Calculated properties

formula & case & functional & remark & log10 of the rate constant of the reaction from the adsorbed state in s⁻¹ (250 °C) \\
\hline
methylated amorphous SiO2 (a model of SiOCH), with 2.8 Si-CH3 and 1.4 OH per nm² & reaction O-H* + RuCpEt(CO)2 → O-Ru(C5H5)(CO)2* + C2H6 (RuCpEt(CO)2 = dicarbonyl(cyclopentadienyl)(ethyl)ruthenium) at a full inhibitor layer of acetic acid (bound by AcOH + OH* → C2H3O2* + H2O; 0.7 per nm²), 1.45 nm² cell, gas at 10 Pa & transition-state theory on optB88-vdW//r²SCAN+rVV10 & not checked against measurements; one patch of a glass that a learned potential made; the slab may have a lower form; with estimated vibrations & -7.5 \\